Computed values

We ran transition-state theory on optB88-vdW//r2SCAN+rVV10 (no better than guessing on published processes) on the initial uptake of MoCl5 after the inhibitor butanal (100 Pa; a layer with a one-molecule gap in each cell wherever it stays) on clean (110) surface of molybdenum in comparison with amorphous HfO2 bearing 6.7 OH per square nanometer (precursor at 10 Pa) (remark: r2SCAN+rVV10 missed its lab check on sticking probabilities; first steps on ideal surfaces, not a film's selectivity; one patch of a glass that a learned potential made; the limits are for a further step that takes 1 s or no time; this approach missed its lab check on selectivity; uptake on HfO2 is rough; uptake on Mo(110) is rough) and found that its minimum log10 ratio of the uptake rate on Mo(110) to that on HfO2 at 250 °C is -2.9, its minimum log10 ratio of the uptake rate on Mo(110) to that on HfO2 at 400 °C is -4.1, its minimum log10 ratio of the uptake rate on Mo(110) to that on HfO2 at 550 °C is -5.4, its upper limit of log10 of the uptake rate on Mo(110) over that on HfO2 at 250 °C is 0.0, its upper limit of log10 of the uptake rate on Mo(110) over that on HfO2 at 400 °C is 0.0 and its upper limit of log10 of the uptake rate on Mo(110) over that on HfO2 at 550 °C is 0.0.